{"compound": "bare W(110) slab", "system": "surface W atom (bonded to 10 W, and to O of the adsorbate; 0.1 Å above the adsorbate-free surface's top heavy atom; one of 3 alike) beside intact adsorbed acetic acid, θ = 0.88 nm⁻²", "method": "PBEsol ΔSCF on r2SCAN+rVV10 geometries", "remark": "its lab check passed, but had no case like this; at best metastable, as a reacted form is lower", "W 4f7/2 binding energy (referenced to the Fermi level, calibrated to one measured line) [eV]": 31.40, "XPS chemical shift of W 4f7/2 from the substrate component [eV]": 0.01}